Computed values

hydroxylated α-cristobalite SiO2(101) (single silanols, 4.9 OH/nm²), reaction Ta-O-H* + SiH(NMe2)3 → Ta-O-SiH(NMe2)2* + HNMe2 (next cycle's ligand exchange; following O-H* + TaCl5 → O-TaCl4* + HCl and then O-TaCl4* + H2O → O-TaCl3(OH)* + HCl and then O-TaCl3(OH)* + H2O → O-TaCl2(OH)2* + HCl and then O-TaCl2(OH)2* + H2O → O-TaCl(OH)3* + HCl and then O-TaCl(OH)3* + H2O → O-Ta(OH)4* + HCl; the grafted Ta is bonded to one O and one OH of the surface), 1.63 nm² cell by rev-vdW-DF2//r2SCAN+rVV10 (remark: not checked against measurements) → energy of adsorption of the unreacted species (exothermic taken as negative) -1.25 eV, energy of the separated products relative to the separated reactants -0.95 eV, reaction energy from separated reactants to separated products at the most favorable site found -1.11 eV, energy of the adsorbed products relative to the separated reactants, prior to desorption -1.33 eV, desorption energy of the gaseous byproduct 0.39 eV
HfO2 (space group Pca21), C on O's site next to Sr on Hf's site, in its lowest form at each charge by DFT (r2SCAN) (remark: not checked against measurements) → (−/0) level relative to the valence band maximum 2.44 eV, pressure coefficient of the (0/-1) transition level relative to the valence band maximum 15 meV/GPa, shift per unit pressure of the (0/-1) trap depth measured from the conduction band edge, E_C − E_T -4 meV/GPa
NaCl-type AlN with 25% Zn and 25% Ge substitution on the cation sublattice, stress-free, one quasi-random Al24Zn12Ge12N48 cell by DFT (r2SCAN) (remark: the same calculation in HSE06 missed its lab check) → calculated band gap (counting any defect levels) 1.76 eV
otherwise H-covered Si(110), band of the umbrella of GeH3 bonded to Ge (one mode per cell) at the reacting site after the step GeH4(g) → GeH3* + H* (at two bonded surface atoms (bare Ge and bare Ge)), 1.3 nm² cell by DFT (PBEsol) (remark: the product may have lower forms) → ω_harm 732 cm⁻¹
polar o-Hf0.5Zr0.5O2 with 3.12% of the cations replaced by Be and 1.56% of the O sites left vacant as compensation, clamped to the polar phase's (001) plane at -2% biaxial strain, in its own lowest orientation, one quasi-random Zr16Hf15BeO63 cell by r2SCAN+rVV10 → Be effective coordination number 3.0, mean interatomic distance from Be to its bonded neighbors 1.562 Å, Hf effective coordination number 6.7, mean interatomic distance from Hf to its bonded neighbors 2.124 Å, Zr effective coordination number 6.6, mean interatomic distance from Zr to its bonded neighbors 2.139 Å
copper dialuminide (space group No. 140), vanadium diffusing by the vacancy mechanism, on Al's site, paired with a vacancy of Al by DFT (r2SCAN) (remark: not checked against measurements) → solute–vacancy binding energy (positive = attractive) 0.59 eV
the aqueous cleavage of the W-O bond of WO2(OH)-OWO2OH (a cluster model of WO3) by F⁻, 2 further explicit waters, etchant at 1 mol/L, a path on which the metal first binds the new group by ωB97M-V/SMD//B3LYP-D4 (remark: this method missed its lab check; includes the metal's uptake of water; the metal may hold too few waters; forms with a further bridge, which can be much lower, were left out) → electronic energy of the reactant complex relative to the isolated reactants -134.1 kJ mol⁻¹, ΔE‡_el (separated reactants → TS1, W-F bond formation) -131.6 kJ mol⁻¹, electronic energy of the intermediate (bond intact, new non-water ligand on the metal) relative to separated reactants -164.7 kJ mol⁻¹, electronic energy of TS2 (W-O bond cleavage and H transfer) relative to the separated reactants -114.0 kJ mol⁻¹, electronic energy ΔE of the product complex referenced to the free reactants -143.6 kJ mol⁻¹
Ge(100)-(2×1), with one H on each dimer atom, etch step (*Ge)2(*GeH)Ge• + Cl2(g) → (*Ge)2(*GeH)GeCl + Cl(g) (the dangling bond taking Cl from Cl2), 1.28 nm² cell by rev-vdW-DF2//r2SCAN+rVV10 (remark: r2SCAN+rVV10 missed its lab check on barriers; no saddle was found; other bonds change too; semilocal DFT tends to lower or remove radicals' barriers; the barrier from the intact adsorbed state is unknown) → overall E_a (max. rise from any state to a later one, incl. desorption) 1.78 eV
amorphous oxide of In and Ga in the atomic ratio 1:2, O atom (bonded to 1 In and 2 Ga; 2.47 Å from the defect) at an O vacancy (charge 0; the missing O was bonded to 2 In and 2 Ga; nearest metals Ga at 1.5 Å, In at 1.8 Å, In at 2.2 Å, Ga at 2.5 Å and Ga at 3.7 Å) by LAK on r2SCAN geometries (remark: such values missed their lab check; a learned potential made the glass) → ¹⁷O quadrupolar coupling constant C_Q 4.59 MHz
amorphous 1:3:6 indium-gallium-zinc oxide, O atom (bonded to 4 Zn; 3.44 Å from the defect) at an O vacancy (charge 0; the missing O was bonded to 1 Ga and 3 Zn; nearest metals Zn at 1.4 Å, Ga at 1.6 Å, Zn at 2.4 Å, Zn at 2.6 Å and Zn at 3.3 Å) by DFT (r2SCAN) (remark: such values missed their lab check; a learned potential made the glass; includes a lasting rearrangement of the glass) → ¹⁷O quadrupolar coupling constant C_Q -1.80 MHz, EFG tensor asymmetry 0.87
hydrogenated amorphous silicon carbide (SiC:H) with 42% H (modelled as Si40C44H60), reaction Si-C + HCl → Si-Cl + H-C of one molecule with one Si-C bond, at one 1.95 Å bond picked as typical, with the attacked Si bonded to 1 H and 3 C, and the leaving C to 4 Si at angles of 108°, 109° and 110° to the bond, with the molecule beside it, before it reacts by r2SCAN+rVV10 (remark: the glass is a bond-switching model) → net Bader charge of the silicon atom under attack 2.70 e, net atomic charge of the leaving C from Bader analysis -2.62 e, Bader charge on the Cl atom of the molecule -0.36 e, QTAIM charge of the transferred H atom 0.31 e
MoHCp(CO)3 adsorbed on Mo(110) precovered with 9.1 CO per nm², 1.75 nm² cell by RPBE//rev-vdW-DF2 (remark: the same calculation in rev-vdW-DF2 missed its lab check on clean surfaces) → energy of adsorption (negative = exothermic) -0.59 eV
Ir(111)-(2×2) with 0.25 ML of O in fcc sites, surface Ir atom (bonded to 9 Ir, and to Br of the adsorbate; 1.2 Å below the adsorbate-free surface's top heavy atom; one of 2 alike) beside intact adsorbed SiBr4, coverage 0.98 per nm² by r2SCAN ΔSCF on r2SCAN+rVV10 geometries (remark: its lab check passed, but had no case like this; at best metastable, as a reacted form is lower) → E_B(Ir 4f7/2) (E_F = 0, calibrated to one experimental line) 60.46 eV, E_B(Ir 4f7/2) − E_B(substrate Ir 4f7/2) -0.35 eV, Ir 4f7/2 core-level shift excluding final-state screening, relative to the same line of the substrate -0.43 eV, final-state term of ΔE_B(Ir 4f7/2) relative to the substrate peak 0.08 eV
nickel disilicide (space group No. 225), rhodium diffusing by the vacancy mechanism, on Si's site, paired with a vacancy of Si by DFT (r2SCAN) (remark: not checked against measurements; a lower, disordered structure isn't counted; an upper bound; activation energies built on it missed their lab check) → E_m (3D) 1.66 eV, highest saddle-point energy for solute jumps, relative to the most stable solute–vacancy pair 0.83 eV
aluminium nitride, tungsten atom occupying an aluminum lattice site, charge -1, spin 2, about Cs symmetry, nucleus: W with 4 N at 2.03 to 2.17 Å, part of the defect and with the most spin by hybrid DFT (HSE06) (remark: sensitive to the k-mesh) → site spin magnetisation (Voronoi-cell integration) 2.496 electrons, PAW-sphere s spin population of the atom 0.201 electrons, site-projected net spin of p character (PAW sphere) 0.024 electrons, d-orbital spin population in the atom's PAW sphere 1.993 electrons, f component of the site's PAW-sphere spin magnetisation 0.003 electrons
Si0.5Ge0.5(100), with OH on each dimer's Si and H on its Ge, on alternate sides of the row, etch step (*Ge)(*GeH)(*Si)Si(OH) + HF(g) + HF(g) → (*Ge)(*Si)SiF(OH) + *GeH2 + HF(g) (HF breaking the Si-Ge dimer bond, with a second HF as the proton's relay), at the Si that starts bonded to O at 1.66, Si at 2.36, Ge at 2.40 and Ge at 2.46 Å, whose 2.46 Å bond breaks, 1.22 nm² cell by transition-state theory on rev-vdW-DF2//r2SCAN+rVV10 (remark: r2SCAN+rVV10 missed its lab check on barriers; a higher saddle may lie on the way; one random arrangement of the alloy) → log10 of the forward rate constant (s⁻¹) at 25 °C, starting from the adsorbed reactant -9.8, log10 of the forward rate constant (s⁻¹) at 250 °C, starting from the adsorbed reactant -0.2, log10 of the forward rate constant (s⁻¹) at 600 °C, starting from the adsorbed reactant 5.0